Computed values

Y₂O₃(111) (bixbyite, fluorinated, bridging F at 3.1 nm⁻²), surface O atom (bonded to 3 Y; 0.5 Å below the surface's top heavy atom; one of 9 alike) / r²SCAN ΔSCF on r²SCAN+rVV10 geometries (remark: its lab check passed, but had no case like this) / vacuum-referenced O 1s core-level binding energy calibrated against one experimental peak 533.51 eV / oxygen 1s core-electron binding energy shift (ΔCEBE) from the same level in the substrate -0.46 eV / initial-state contribution to the substrate-referenced oxygen 1s binding-energy shift -0.54 eV / core-hole screening contribution to the O 1s BE shift relative to the substrate signal 0.08 eV
hexagonal hafnium metal [P6₃/mmc, no. 194], substitutional In solute on the Hf site at the (0001) deformation fault (I2) / r²SCAN (remark: this method missed its lab check) / change in fault energy per 1% of sites, estimated for a dilute random solid solution -24.7 mJ/m²